* Fe₂Pd₆Au (#69), neutral interstitial H, 27 atoms per supercell, pure elements as reference: MS1 (remark: doubtful: it includes the strain energy of another functional's geometry) E_form 0.15 eV
* Ru2RhAl3 (P-3m1), neutral Al vacancy (next to 2 Rh and 6 Ru), 36-atom cell, from the pure elements: TM (remark: doubtful: it includes the strain energy of another functional's geometry) E_form 4.78 eV